orthorhombic ordered W₀.₅Mo₀.₅O₃ (#38), +1% biaxial strain in the (001) plane
functional: DFT (PBEsol)
calculated smallest direct gap: 1.311 eV